Calculated properties

| formula | symmetry | system | functional | remark | result |
|---|---|---|---|---|---|
| (101̄0)-oriented hexagonal AlCu₃Ti₂ surface | P6₃/mmc | 8.5 Å film | HSE06 hybrid DFT | - | electronic DOS in a window of about ±0.2 eV centered on the Fermi energy 0.435 states/eV per atom; spin polarisation in the vicinity of the Fermi level 14.59 %; maximum local spin moment 1.431 μB |
| Pb3Si3C4Ge2 | Cm | - | MS2 | doubtful: it includes the strain energy of another functional's geometry | heat of formation 0.8 eV/atom |
| YLuSc2Ta4O16 | C2 | - | MACE-MPA-0 (machine-learned potential) | - | heat of formation -3.4 eV/atom |
| tetragonal Al₄Co₂CuRu | I4/mmm | neutral V_Ru, 32-atom cell, from the pure elements | vdW-DF2 | - | formation energy E_f 1.2 eV |
| orthorhombic Sn₂CaO₄ | Imma | As_Sn (2-fold site), 8.33% As | DFT-LDA | - | total spin moment per cell 1 μB; maximum local spin moment 0.757 μB |
| (110)-oriented tetragonal Ga₅FeRu₄ surface | P4/mmm | 8.4 Å film | HSE03 | doubtful | WF 4.7 eV |
| (110)-oriented tetragonal Sc₃BC₃ surface | P4/mmm | 11.7 Å film | r2SCAN+rVV10 | - | electronic DOS in a window of about ±0.2 eV centered on the Fermi energy 0.190 states/eV per atom |
| orthorhombic SnMgO₂ | Fmm2 | - | r2SCAN+D3(BJ) | - | unit-cell edge length a 5.386 Å; lattice constant b 16.10 Å; cell parameter along the c axis 9.223 Å |